Calculated properties

compound  space group  functional  result
MnRu  Pmma, orthorhombic  AM05  density of states within about 0.4 eV of the Fermi energy 1.077 states/eV per atom
PtAgBi₂  P3̄m1, trigonal  HSEsol  density of states within about 0.4 eV of the Fermi energy 0.296 states/eV per atom
Ga₂AlNAs₂  Cm, monoclinic  rev-vdW-DF2  density of states within about 0.4 eV of the Fermi energy 0.097 states/eV per atom
Hf₃Ta₃Sn₂  R32, rhombohedral  GGA-PBEsol  density of states within about 0.4 eV of the Fermi energy 1.111 states/eV per atom; shear modulus (VRH average) 25.22 GPa; polycrystalline Young's modulus (Hill) 71.35 GPa; highest zone-center phonon frequency of the computed cell 204.6 1/cm; mixing energy relative to Hf₃Sn and Ta₃Sn in the Pm3̄n structure 48.53 meV per atom; Poisson's ratio (Voigt–Reuss–Hill average) 0.415
BaCu2Si2N  Fmmm  HSE12  density of states within about 0.4 eV of the Fermi energy 0.233 states/eV per atom; highest zone-center phonon frequency of the computed cell 977.6 1/cm
MgCd2Pd3Zn2  Immm  r²SCAN  density of states within about 0.4 eV of the Fermi energy 0.261 states/eV per atom; highest zone-center phonon frequency of the computed cell 261.7 1/cm; mixing energy relative to Mg₃Pd₃Zn₂ and Cd₃Pd₃Zn₂ in the Immm structure 1.180 meV per atom
Cd₃PbSe₄  Pm3̄m, cubic  HSE  density of states within about 0.4 eV of the Fermi energy 0.103 states/eV per atom; shear modulus (VRH average) 29.13 GPa; polycrystalline Young's modulus (Hill) 75.38 GPa; highest zone-center phonon frequency of the computed cell 138.8 1/cm; Poisson's ratio (Voigt–Reuss–Hill average) 0.294; polycrystalline longitudinal sound velocity 3.708 km/s
Ta₂VC₃  P4/nmm, tetragonal  GGA-PBEsol  density of states within about 0.4 eV of the Fermi energy 0.424 states/eV per atom; shear modulus (VRH average) 218.8 GPa; polycrystalline Young's modulus (Hill) 537.0 GPa; elastic constant C11 628.1 GPa; elastic constant C12 248.4 GPa; elastic constant C13 133.2 GPa